- clean m-HfO2(001), surface Hf atom (bonded to 5 O, and to 2 F of the adsorbate; 0.8 Å below the adsorbate-free surface's top heavy atom) beside intact adsorbed WF6, areal coverage of 0.95 per square nanometer: r²SCAN ΔSCF on r²SCAN+rVV10 geometries (remark: its lab check passed, but had no case like this; the surface is metastable, as it has a lower form; at best metastable, as a reacted form is lower; a bond of the surface opens; less sure for a transition metal in a compound) Hf 4f7/2 chemical shift referenced to the substrate's own Hf 4f7/2 line 0.27 eV, Hf 4f7/2 core-level shift excluding final-state screening, relative to the same line of the substrate 0.02 eV, final-state contribution to the Hf 4f7/2 core-level shift relative to the substrate peak 0.25 eV
- (101) surface of α-cristobalite SiO2 with 4.9 NH2 groups per nm², band of the Si-N stretch of NH2 bonded to Hf and Si (2 modes per cell) at the reacting site after the step N-H* + HfCl4 → N-HfCl3* + HCl, lateral cell size 1.6 nm²: r²SCAN+rVV10 (remark: one of several forms of this termination; the product may have lower forms) d_avg of the bonds involved in the stretching mode 1.740 Å, Cartesian force constant of the bonded pair projected onto the bond axis 18.2 eV/Å²